Simulation summary

In$_2$Mg$_3$O$_6$ [R3m, #160], zinc-for-indium substitution (5-fold site), 1/6 substitution; PBEsol; net spin magnetic moment per cell: 1 μ_B; largest atomic spin magnetic moment: 0.463 μ_B